1L WSi2N4 contacted by copper (111) by r²SCAN+rVV10 with HSE06 band edges (remark: this method failed a lab check: a barrier's change between two contacts, against spectra) -> electron injection barrier 1.26 eV, hole injection barrier 1.44 eV
Pm-3m thorium monotelluride (110)/Fm-3m magnesium oxide (100) Schottky contact by r²SCAN+rVV10 with HSE06 band edges (remark: this method failed a lab check: a barrier's change between two metals on one substrate) -> electron injection barrier 2.05 eV, hole injection barrier 4.64 eV